First-principles data

Y4RuPd (space group C2/c) by r2SCAN meta-GGA -> product of resistivity and electron mean free path along the least favourable axis 34.4 ×10⁻¹⁶ Ω m², current spin polarization -1 %
Ca3MgCu3 (space group Cmcm) by r2SCAN meta-GGA -> product of resistivity and electron mean free path along the least favourable axis 27.0 ×10⁻¹⁶ Ω m²
CaB2C (space group P4_2/mbc) by r2SCAN meta-GGA -> product of resistivity and electron mean free path along the least favourable axis 78.5 ×10⁻¹⁶ Ω m²
Y2Pt3Si5 (space group Ibam) by r2SCAN meta-GGA -> product of resistivity and electron mean free path along the least favourable axis 53.4 ×10⁻¹⁶ Ω m²
Sr3Au2Sn3 (space group Cmcm) by r2SCAN meta-GGA -> product of resistivity and electron mean free path along the least favourable axis 44.1 ×10⁻¹⁶ Ω m²
BaSrPt2Sn4 (space group Amm2) by r2SCAN meta-GGA -> product of resistivity and electron mean free path along the least favourable axis 27.3 ×10⁻¹⁶ Ω m²
Mg2RhAl4Ge2 (space group I4/mmm) by r2SCAN meta-GGA -> product of resistivity and electron mean free path along the least favourable axis 99.9 ×10⁻¹⁶ Ω m²
SrIr2CuGa4 (space group R-3m) by r2SCAN meta-GGA -> product of resistivity and electron mean free path along the least favourable axis 41.9 ×10⁻¹⁶ Ω m²
Ni6GeSb (space group P4/mmm) by r2SCAN meta-GGA -> product of resistivity and electron mean free path along the least favourable axis 21.3 ×10⁻¹⁶ Ω m²
EuIrGa2 (space group Cmcm) by r2SCAN meta-GGA -> product of resistivity and electron mean free path along the least favourable axis 28.5 ×10⁻¹⁶ Ω m², current spin polarization -32 %
CaAgIn6 (space group Cmmm) by r2SCAN meta-GGA -> product of resistivity and electron mean free path along the least favourable axis 14.7 ×10⁻¹⁶ Ω m²
MnPdTe6 (space group R-3) by r²SCAN+rVV10 -> product of resistivity and electron mean free path along the least favourable axis 21.6 ×10⁻¹⁶ Ω m², current spin polarization 3 %